DFT results

Within HSE06, GaAlAs2O8 (P-1) is found to have a computed bandgap energy of 3.61 eV.
Within HSEsol, Cs24Sn7As2Te22Se (No. 1) (no spin) is found to have a computed bandgap energy of 0.73 eV.
SrTaCN (No. 129) was studied in HSE06, where its computed bandgap energy equals 0.00 eV.
In2SiO5 (No. 2) was studied in HSE06, where its computed bandgap energy equals 4.11 eV.
In the lab, Ga2S3 (Cc) shows a band gap of 3.2 eV. Within DD-r2SCANH with spin-orbit coupling, monoclinic Ga2S3 (Cc) is found to have a computed bandgap energy of 3.52 eV.
Th3Au3Pb4 (I-43d) was studied in r2SCAN, where its computed bandgap energy equals 0.00 eV.
La3BiS3 (P213) was studied in an optimally tuned hybrid with spin-orbit coupling, where its computed bandgap energy equals 1.19 eV.
Within HSE06, GaZrF7 (No. 14) is found to have a computed bandgap energy of 8.18 eV.
LaNd2TaO7 (No. 63) was studied in HSE06 (remark: 4f levels left out), where its computed bandgap energy equals 5.11 eV.
Experiment gives CuCl (phase not stated) a band gap of 3.4 eV (4.2 K, direct). Within HSE06, wurtzite CuCl (P63mc) is found to have a computed bandgap energy of 2.49 eV.
Ga4BN5 (No. 115) was studied in DD-r2SCANH with spin-orbit coupling, where its computed bandgap energy equals 3.94 eV.
cesium astatide (CsAt) (No. 221) was studied in HSE06, where its computed bandgap energy equals 3.86 eV.
ordered W0.75Mo0.25 (No. 225) was studied in r2SCAN, where its computed bandgap energy equals 0.00 eV.
Within HSE06, Tl2Ti2O5 (No. 12) is found to have a computed bandgap energy of 3.33 eV.
When BaSi2 (orthorhombic, BaSi2 type, Pnma) is measured, the band gap is 1.3 eV (300 K, indirect; one of two listed values). Within HSE06 with spin-orbit coupling, SrSi2-type barium disilicide is found to have a computed bandgap energy of 0.36 eV.
Within HSE06, KBa3InAs2Te2 (No. 10) is found to have a computed bandgap energy of 1.52 eV.